Compound & Space group & Functional & Critical temperature for superconductivity with Coulomb parameter μ* = 0.10 [K] & Critical temperature for superconductivity with Coulomb parameter μ* = 0.16 [K] \\
\hline
Pd3Se4 & Fd-3m & r2SCAN meta-GGA & 0.46 & 0.00 \\
pyrite-type platinum dibismuthide & - & r2SCAN meta-GGA & 0.00 & 0.00 \\